Relaxed structures from a DFT study of interstitial Na at the Lomer edge dislocation in C (Fd-3m)

They can include metastable forms and reference structures, such as a clean host or a free molecule. Learned potentials proposed many of the starting structures, and made any amorphous part.

The defect in the dipole's cell (C560Na, charge -3), relaxed in r2SCAN:
561
Lattice="12.608 -12.6352 -1.2587 12.6073 12.6352 1.2585 0 0 10.0687" pbc="T T T"
C 12.635 -11.259 -0.009
C 13.996 -10.374 -0.004
C 11.498 -10.315 -0.005
C 12.911 -7.661 0.001
C 15.442 -7.692 0.009
C 7.974 -7.579 -0.003
C 10.436 -7.633 -0.004
C 11.682 -6.759 0.001
C 14.182 -6.77 0.007
C 16.733 -6.794 0.015
C 9.22 -6.748 -0.002
C 5.485 -4.237 -0.002
C 7.959 -4.237 0
C 10.386 -4.136 0.003
C 12.843 -4.07 0.01
C 15.384 -4.031 0.017
C 18.005 -4.007 0.021
C 20.62 -3.991 -0.009
C 6.722 -3.437 -0.001
C 4.318 -3.308 -0.003
C 9.125 -3.308 0.001
C 11.536 -3.19 0.006
C 14.024 -3.142 0.013
C 16.598 -3.076 0.014
C 22.045 -3.067 -0.032
C 5.926 -0.85 -0.001
C 7.518 -0.849 0
C 1.016 -0.462 -0.009
C 3.513 -0.542 -0.004
C 9.931 -0.541 0.003
C 12.427 -0.462 0.009
C 14.934 -0.402 0.023
C 23.721 -0.403 -0.015
C 17.442 -0.27 0.011
C 19.307 -3.189 0.067
C 12.495 -12.149 1.246
C 19.315 -2.187 1.192
C 22.127 -2.175 1.225
C 23.57 -1.293 1.238
C 20.991 -1.167 1.2
C 22.789 1.464 1.245
C 20.426 1.658 1.242
C 21.69 2.436 1.247
C 10.653 8.612 1.242
C 12.02 9.496 1.244
C 14.077 -9.479 1.257
C 11.582 -9.427 1.251
C 12.877 -8.554 1.257
C 15.413 -8.6 1.263
C 10.406 -8.501 1.253
C 6.722 -5.909 1.258
C 9.219 -5.9 1.258
C 11.68 -5.876 1.261
C 14.182 -5.86 1.267
C 16.739 -5.864 1.279
C 19.329 -5.853 1.263
C 5.472 -5.073 1.257
C 7.972 -5.073 1.258
C 10.427 -5.006 1.261
C 12.895 -4.966 1.266
C 15.429 -4.944 1.273
C 18.004 -4.925 1.278
C 6.723 -2.628 1.258
C 4.385 -2.441 1.256
C 9.061 -2.44 1.26
C 11.449 -2.295 1.265
C 13.946 -2.246 1.273
C 16.537 -2.181 1.273
C 5.64 -1.677 1.257
C 7.805 -1.677 1.259
C 3.329 -1.432 1.254
C 10.117 -1.432 1.262
C 12.579 -1.354 1.268
C 15.095 -1.298 1.276
C 17.685 -1.181 1.253
C 5.177 1.192 1.258
C 8.267 1.193 1.26
C 2.552 1.317 1.255
C 10.894 1.318 1.262
C 13.419 1.375 1.269
C 15.874 1.462 1.284
C 18.238 1.654 1.257
C 6.722 2.078 1.259
C 3.983 2.188 1.258
C 9.46 2.19 1.26
C 12.057 2.262 1.263
C 14.556 2.319 1.278
C 16.973 2.432 1.267
C 19.331 2.605 1.252
C 5.422 4.903 1.264
C 8.014 4.91 1.258
C 10.602 4.954 1.253
C 13.137 4.976 1.258
C 15.615 5.001 1.261
C 18.077 5.056 1.259
C 6.716 5.845 1.261
C 9.3 5.86 1.251
C 11.862 5.872 1.253
C 14.367 5.877 1.257
C 16.831 5.887 1.258
C 19.329 5.891 1.257
C 15.664 8.5 1.255
C 13.203 8.568 1.251
C 14.513 9.446 1.252
C 12.634 -11.261 2.505
C 13.995 -10.374 2.512
C 11.496 -10.318 2.5
C 12.915 -7.659 2.517
C 15.446 -7.686 2.526
C 7.974 -7.579 2.514
C 10.437 -7.633 2.514
C 11.685 -6.758 2.517
C 14.188 -6.765 2.523
C 16.746 -6.78 2.531
C 9.22 -6.748 2.515
C 5.485 -4.236 2.515
C 7.961 -4.236 2.517
C 10.391 -4.135 2.519
C 12.854 -4.068 2.525
C 15.401 -4.029 2.532
C 18.014 -3.971 2.527
C 20.671 -3.978 2.491
C 6.723 -3.437 2.516
C 4.317 -3.308 2.514
C 9.129 -3.307 2.518
C 11.546 -3.19 2.523
C 14.047 -3.143 2.529
C 16.633 -3.084 2.535
C 22.05 -3.08 2.488
C 19.35 -2.996 2.483
C 5.926 -0.85 2.516
C 7.52 -0.849 2.517
C 1.008 -0.464 2.507
C 3.511 -0.542 2.513
C 9.937 -0.543 2.52
C 12.443 -0.466 2.525
C 14.973 -0.418 2.533
C 23.704 -0.408 2.495
C 17.591 -0.328 2.533
C 21.113 -0.304 2.468
C 5.008 0.313 2.515
C 8.438 0.314 2.518
C 2.41 0.431 2.512
C 11.037 0.431 2.522
C 13.565 0.483 2.528
C 16.072 0.558 2.537
C 22.606 0.573 2.489
C 18.53 0.822 2.516
C 20.151 0.831 2.501
C 6.722 3.003 2.518
C 4.048 3.093 2.519
C 9.396 3.095 2.517
C 11.976 3.157 2.519
C 14.476 3.203 2.527
C 16.916 3.294 2.523
C 21.749 3.302 2.508
C 19.33 3.414 2.514
C 5.409 3.974 2.521
C 8.034 3.976 2.517
C 10.637 4.038 2.515
C 13.177 4.081 2.521
C 15.65 4.129 2.522
C 18.09 4.218 2.518
C 20.57 4.219 2.513
C 16.833 6.735 2.516
C 9.311 6.776 2.513
C 11.869 6.778 2.509
C 14.372 6.759 2.514
C 15.625 7.629 2.514
C 8.046 7.713 2.508
C 10.622 7.694 2.503
C 13.156 7.67 2.509
C 14.604 10.341 2.51
C 12.108 10.391 2.502
C 13.475 11.282 2.507
C 22.141 -2.171 3.739
C 19.396 -2.089 3.72
C 20.982 -1.158 3.718
C 22.785 1.461 3.748
C 12.498 -12.15 3.76
C 14.077 -9.479 3.772
C 11.58 -9.429 3.764
C 12.876 -8.554 3.771
C 15.414 -8.599 3.777
C 10.405 -8.502 3.769
C 6.723 -5.909 3.774
C 9.22 -5.9 3.774
C 11.682 -5.876 3.777
C 14.187 -5.857 3.783
C 16.753 -5.843 3.791
C 19.342 -5.836 3.777
C 5.473 -5.073 3.774
C 7.973 -5.073 3.775
C 10.429 -5.006 3.777
C 12.899 -4.965 3.781
C 15.439 -4.938 3.79
C 18.047 -4.878 3.798
C 6.724 -2.628 3.775
C 4.385 -2.441 3.772
C 9.063 -2.44 3.777
C 11.455 -2.295 3.781
C 13.962 -2.248 3.788
C 16.574 -2.185 3.799
C 5.641 -1.677 3.774
C 7.807 -1.677 3.776
C 3.329 -1.432 3.771
C 10.12 -1.432 3.779
C 12.587 -1.355 3.783
C 15.119 -1.301 3.793
C 23.567 -1.295 3.751
C 17.774 -1.208 3.807
C 5.177 1.192 3.775
C 8.269 1.193 3.777
C 2.551 1.316 3.771
C 10.897 1.317 3.779
C 13.427 1.369 3.784
C 15.903 1.434 3.793
C 18.247 1.641 3.785
C 20.43 1.664 3.766
C 6.723 2.078 3.776
C 3.983 2.188 3.775
C 9.462 2.19 3.777
C 12.06 2.262 3.779
C 14.567 2.307 3.784
C 16.984 2.421 3.784
C 21.691 2.437 3.762
C 19.332 2.601 3.775
C 5.428 4.91 3.781
C 8.02 4.909 3.775
C 10.609 4.947 3.772
C 13.139 4.975 3.774
C 15.617 4.999 3.776
C 18.079 5.055 3.775
C 9.316 5.848 3.769
C 6.724 5.853 3.778
C 11.867 5.869 3.769
C 14.369 5.876 3.773
C 16.833 5.886 3.775
C 19.33 5.89 3.774
C 15.663 8.5 3.771
C 10.663 8.606 3.756
C 13.203 8.567 3.766
C 14.51 9.446 3.768
C 12.015 9.493 3.76
C 12.636 -11.26 5.022
C 13.995 -10.374 5.028
C 11.498 -10.316 5.015
C 12.913 -7.661 5.032
C 15.446 -7.685 5.035
C 7.975 -7.579 5.031
C 10.437 -7.634 5.03
C 11.684 -6.759 5.034
C 14.186 -6.767 5.038
C 16.744 -6.779 5.039
C 9.221 -6.748 5.032
C 5.486 -4.237 5.032
C 7.961 -4.236 5.033
C 10.39 -4.135 5.035
C 12.853 -4.069 5.04
C 20.71 -3.98 4.986
C 6.723 -3.437 5.033
C 4.319 -3.308 5.031
C 9.129 -3.308 5.035
C 11.544 -3.19 5.038
C 14.042 -3.142 5.046
C 22.09 -3.078 5.003
C 19.543 -2.944 4.96
C 5.927 -0.85 5.033
C 7.52 -0.849 5.034
C 1.013 -0.463 5.023
C 3.512 -0.542 5.03
C 9.936 -0.542 5.037
C 12.44 -0.466 5.041
C 23.719 -0.402 5.008
C 21.203 -0.248 4.974
C 5.008 0.313 5.032
C 8.438 0.314 5.035
C 2.411 0.43 5.028
C 11.037 0.431 5.038
C 13.564 0.482 5.042
C 22.622 0.585 4.986
C 20.173 0.834 5.027
C 6.723 3.004 5.035
C 4.048 3.094 5.035
C 9.397 3.095 5.035
C 11.976 3.157 5.036
C 14.476 3.202 5.036
C 16.916 3.293 5.037
C 21.749 3.301 5.026
C 19.331 3.413 5.034
C 5.41 3.977 5.037
C 8.035 3.978 5.034
C 10.638 4.039 5.033
C 13.177 4.08 5.033
C 15.65 4.129 5.035
C 18.09 4.217 5.034
C 20.571 4.219 5.03
C 16.834 6.734 5.032
C 9.318 6.778 5.017
C 11.873 6.776 5.025
C 14.373 6.758 5.03
C 15.626 7.629 5.03
C 8.06 7.723 5.012
C 10.631 7.693 5.018
C 13.159 7.669 5.026
C 14.604 10.34 5.026
C 12.109 10.39 5.017
C 13.475 11.282 5.023
C 15.403 -4.026 5.051
C 18.043 -3.935 5.074
C 16.634 -3.065 5.07
C 14.967 -0.418 5.05
C 17.613 -0.36 5.098
C 16.069 0.555 5.057
C 18.543 0.802 5.056
C 19.83 -1.841 5.949
C 21.102 -1.135 6.192
C 12.502 -12.15 6.279
C 14.077 -9.479 6.289
C 11.578 -9.432 6.283
C 12.875 -8.556 6.289
C 15.414 -8.598 6.293
C 10.405 -8.503 6.287
C 6.722 -5.909 6.291
C 9.218 -5.9 6.291
C 11.679 -5.877 6.293
C 14.179 -5.86 6.298
C 16.737 -5.856 6.295
C 19.322 -5.838 6.293
C 5.472 -5.073 6.291
C 7.972 -5.073 6.292
C 10.426 -5.006 6.293
C 12.892 -4.966 6.298
C 15.423 -4.943 6.305
C 18.003 -4.915 6.31
C 6.723 -2.628 6.292
C 4.386 -2.441 6.29
C 9.059 -2.441 6.293
C 11.442 -2.295 6.297
C 13.924 -2.245 6.306
C 16.453 -2.169 6.346
C 22.212 -2.149 6.254
C 5.641 -1.678 6.291
C 7.805 -1.677 6.293
C 3.333 -1.432 6.288
C 10.113 -1.432 6.295
C 12.57 -1.355 6.3
C 15.069 -1.304 6.313
C 23.599 -1.296 6.266
C 5.178 1.193 6.291
C 8.268 1.193 6.293
C 2.552 1.317 6.288
C 10.894 1.318 6.296
C 13.419 1.374 6.298
C 15.871 1.461 6.3
C 22.793 1.467 6.263
C 18.24 1.649 6.303
C 20.428 1.658 6.289
C 6.722 2.079 6.293
C 3.983 2.188 6.291
C 9.461 2.19 6.294
C 12.057 2.262 6.296
C 14.557 2.317 6.292
C 16.973 2.429 6.296
C 21.692 2.436 6.283
C 19.331 2.602 6.294
C 5.427 4.913 6.294
C 8.017 4.915 6.292
C 10.604 4.954 6.291
C 13.139 4.975 6.291
C 15.616 5 6.292
C 18.078 5.056 6.291
C 6.722 5.859 6.294
C 9.304 5.863 6.287
C 11.865 5.871 6.288
C 14.369 5.876 6.29
C 16.832 5.887 6.291
C 19.33 5.891 6.29
C 15.665 8.5 6.288
C 10.68 8.609 6.271
C 13.209 8.567 6.282
C 14.514 9.445 6.285
C 12.027 9.493 6.277
C 17.575 -1.184 6.472
C 18.841 -1.964 6.91
C 12.634 -11.262 7.541
C 13.996 -10.374 7.546
C 11.494 -10.321 7.54
C 7.974 -7.578 7.548
C 10.436 -7.634 7.548
C 9.22 -6.748 7.549
C 5.485 -4.237 7.549
C 20.569 -3.932 7.535
C 4.318 -3.308 7.548
C 22.043 -3.036 7.528
C 5.926 -0.85 7.55
C 1.019 -0.461 7.542
C 3.514 -0.542 7.547
C 23.728 -0.401 7.527
C 21.213 -0.275 7.516
C 5.009 0.313 7.549
C 2.413 0.431 7.546
C 22.63 0.592 7.5
C 20.166 0.813 7.539
C 21.749 3.301 7.543
C 19.33 3.418 7.549
C 20.571 4.22 7.547
C 16.833 6.734 7.549
C 9.299 6.799 7.545
C 11.867 6.78 7.545
C 14.372 6.759 7.547
C 15.625 7.629 7.547
C 10.62 7.702 7.54
C 13.157 7.671 7.544
C 8.018 7.753 7.536
C 14.611 10.341 7.544
C 12.132 10.395 7.534
C 13.485 11.282 7.54
C 12.911 -7.662 7.55
C 15.443 -7.688 7.553
C 11.683 -6.759 7.551
C 14.183 -6.768 7.556
C 16.738 -6.786 7.559
C 7.958 -4.237 7.551
C 10.383 -4.136 7.553
C 12.835 -4.07 7.558
C 15.357 -4.036 7.575
C 17.916 -4.048 7.612
C 6.721 -3.438 7.55
C 9.124 -3.308 7.552
C 11.531 -3.19 7.556
C 19.098 -3.158 7.552
C 14.01 -3.144 7.566
C 16.545 -3.091 7.594
C 7.518 -0.849 7.551
C 9.929 -0.541 7.554
C 12.423 -0.462 7.559
C 14.919 -0.399 7.568
C 17.363 -0.222 7.62
C 8.435 0.314 7.552
C 11.03 0.431 7.555
C 13.547 0.484 7.561
C 16.008 0.608 7.561
C 18.471 0.823 7.564
C 6.722 3.005 7.551
C 4.048 3.094 7.55
C 9.395 3.097 7.551
C 11.974 3.159 7.553
C 14.474 3.204 7.556
C 16.911 3.299 7.554
C 5.409 3.977 7.552
C 8.033 3.98 7.551
C 10.634 4.042 7.55
C 13.176 4.081 7.552
C 15.647 4.132 7.552
C 18.088 4.22 7.55
C 12.501 -12.149 8.799
C 14.076 -9.479 8.807
C 11.577 -9.432 8.802
C 12.874 -8.556 8.807
C 15.413 -8.6 8.812
C 10.404 -8.503 8.804
C 6.721 -5.909 8.809
C 9.217 -5.9 8.809
C 11.677 -5.877 8.812
C 14.174 -5.863 8.82
C 16.725 -5.877 8.834
C 19.31 -5.855 8.812
C 5.471 -5.073 8.808
C 7.971 -5.073 8.809
C 10.425 -5.007 8.812
C 12.889 -4.967 8.817
C 15.413 -4.951 8.829
C 17.973 -4.955 8.842
C 6.722 -2.628 8.809
C 4.387 -2.441 8.807
C 9.056 -2.441 8.811
C 11.432 -2.293 8.816
C 13.895 -2.24 8.825
C 16.423 -2.142 8.84
C 22.206 -2.136 8.781
C 5.641 -1.678 8.809
C 7.803 -1.678 8.81
C 3.335 -1.432 8.806
C 10.108 -1.432 8.814
C 12.553 -1.354 8.82
C 15.028 -1.308 8.831
C 23.62 -1.304 8.791
C 17.345 -1.023 8.842
C 21.264 -1.047 8.757
C 5.177 1.193 8.808
C 8.266 1.194 8.811
C 2.552 1.317 8.806
C 10.891 1.319 8.814
C 13.415 1.375 8.82
C 15.863 1.471 8.831
C 22.782 1.458 8.79
C 18.231 1.665 8.812
C 20.422 1.658 8.795
C 6.722 2.079 8.81
C 3.983 2.188 8.808
C 9.459 2.191 8.811
C 12.054 2.264 8.814
C 14.553 2.32 8.823
C 16.966 2.439 8.817
C 21.688 2.434 8.797
C 19.329 2.607 8.805
C 5.423 4.908 8.811
C 8.013 4.914 8.808
C 10.601 4.956 8.806
C 13.137 4.976 8.809
C 15.615 5.001 8.811
C 18.077 5.056 8.809
C 6.716 5.852 8.811
C 9.299 5.865 8.803
C 11.862 5.873 8.805
C 14.367 5.877 8.808
C 16.831 5.887 8.809
C 19.329 5.891 8.808
C 15.664 8.5 8.806
C 10.647 8.618 8.794
C 13.204 8.568 8.8
C 14.514 9.446 8.803
C 12.023 9.5 8.796
Na 19.314 -1.316 9.096
C 21.203 -0.275 10.014
C 20.171 0.829 10.048
C 5.009 0.313 10.067
C 8.436 0.314 10.07
C 2.413 0.431 10.064
C 11.031 0.432 10.074
C 13.551 0.485 10.081
C 16.024 0.598 10.118
C 22.629 0.593 10.069
C 18.485 0.83 10.065
C 6.721 3.004 10.069
C 4.047 3.093 10.069
C 9.394 3.096 10.069
C 11.974 3.159 10.071
C 14.472 3.206 10.078
C 16.911 3.301 10.074
C 21.748 3.3 10.059
C 19.33 3.418 10.064
C 5.408 3.974 10.07
C 8.032 3.978 10.068
C 10.634 4.042 10.067
C 13.175 4.082 10.072
C 15.647 4.133 10.073
C 18.088 4.22 10.069
C 20.57 4.221 10.064
C 16.832 6.735 10.067
C 9.29 6.795 10.055
C 11.862 6.781 10.06
C 14.37 6.76 10.065
C 15.623 7.629 10.065
C 7.999 7.737 10.055
C 10.61 7.703 10.054
C 13.153 7.672 10.061
C 14.615 10.342 10.062
C 12.145 10.398 10.055
C 13.493 11.282 10.059
